First-principles data

At the DFT (PBEsol) level, orthorhombic Ti2NbMoAl12 (No. 47) shows a DOS within ~0.4 eV of EF of 0.301 states/eV per atom.

At the DFT (PBEsol) level, orthorhombic Na9Ga4 (No. 63) (pressure: 3 GPa) shows a volume per atom of 22.5 A^3/atom.

At the DFT (PBEsol) level, an atomically thin sheet of calcium hydride bromide shows a calculated minimum direct band gap of 4.076 eV.

At the GFN1-xTB (tight binding) level, gamma-silicon nitride ((001) plane strained biaxially by -2.4%) shows a conduction-band effective mass of 1.02 m_e. Experiment gives Si3N4 (amorphous) an electron mass of 0.5 m_e (film, approximate value).

According to DFT-LDA, hexagonal europium digermanide (No. 191) ((0001) plane strained biaxially by +2%) has a Fermi-surface average of vF of 3.097 10⁵ m/s, a largest local spin magnetic moment μ_spin of 6.496 μB, an energy relative to the unstrained structure of 8.096 meV per atom and an average in-plane normal stress (+ tensile, − compressive) of 3.127 GPa.

At the DFT (PBE) level, hexagonal lanthanum iodide (No. 176) (remark: without LO-TO splitting) shows an ω_max(Γ) of 119 cm-1.

According to DFT (PBE), Pb2FeNbO6 (P4/mmm) (-1% uniaxial strain along [001]) (remark: not the ground state) has a lattice parameter along the a axis of 3.997 angstrom, a lattice constant c of 8.121 angstrom, a density ρ of 8.437 g/cm³, a nearest-neighbor distance averaged over all atoms of 2.129 angstrom, a shortest Fe–neighbor distance in the first coordination shell of 1.998 angstrom and a longest Fe–X distance (X = first-shell neighbor) of 2.078 angstrom. As measured, unstrained PbNb0.5Fe0.5O3 (alloy, rhombohedral perovskite, R3m) has a density of 8.47 g/cm³ (ceramic, 298 K, X-ray density, X-ray diffraction).

At the DFT-LDA level, hexagonal ordered Zr0.5Ti0.5C (No. 187) shows a volume per atom of 11.0 A^3/atom.